r²SCAN run on a-In–Ga–Zn–O with cation ratio In:Ga:Zn = 2:3:1, O atom (bonded to 2 Ga and 2 Zn; 3.46 Å from the defect) at an O vacancy with one H 3.9 Å away (charge -1; as H on metal; the missing O was bonded to 1 In, 2 Ga and 1 Zn; the metals nearest to the vacant site are Zn at 1.5 Å, Ga at 1.8 Å, Ga at 2.1 Å, Zn at 2.6 Å and In at 3.6 Å) (remark: not checked against measurements; a learned potential made the glass; metals trap two of the electrons, and in HSE06 such forms are almost never as stable as charge +1; without the cell's charged background, about 0.2 eV higher per unit of positive charge; with the core hole its sign may differ) finished: O 1s binding energy shift without final-state effects, relative to the O average in the defect-free film = -0.01 eV, initial-state oxygen 1s core-electron binding energy minus that of the same atom without the defect = 0.11 eV